DFT results

SrPdPt2O6 (space group Cmmm, No. 65) (+1.5% biaxial strain in the (100) plane) was studied in SOGGA, where its volume equals 12.3 Å³/atom.
Within GFN1-xTB (tight binding), GaO (space group Immm) (remark: doubtful: it relaxed to a cell whose proportions differ from the given one's by over 8%) is found to have a volume of 14.6 Å³/atom.
Within DFT-r2SCAN, GaAl3N3As (space group Pm, No. 6) (-0.8% uniaxial strain along [100]) is found to have a volume of 13.1 Å³/atom.
Within DFT-r2SCAN, Cu2SnSSe2 (space group Cmc2_1, No. 36) is found to have a volume of 22.2 Å³/atom.